crystal & space group & system & functional & result \\
\hline
diamond cubic elemental silicon & Fd-3m, #227 & pair made of interstitial C and Pt on a lattice site, charge +1, spin 1/2, about Cs symmetry, nucleus: Pt with 5 Si at 2.40 to 2.68 Å, part of the defect, 3.6 Å from the atom with the most spin & r²SCAN on HSE06 geometries & Voronoi spin population of the atom 0.005 electrons \\
4H-SiC & P63mc & Si on C's site next to a vacancy of C, 4H polytype, charge +1, spin 1/2, on the quasi-cubic site of C and the quasi-cubic site of C, about C1 symmetry, nucleus: Si with 3 C at 1.87 to 1.92 Å and 1 Si at 2.56 Å, 3.3 Å from the atom with the most spin & DFT-HSE06 & Voronoi spin population of the atom 0.060 electrons; s-orbital spin population in the atom's PAW sphere 0.004 electrons; PAW-sphere p spin population of the atom 0.015 electrons; atomic d spin population ρ$_{d}$ (PAW sphere) 0.010 electrons \\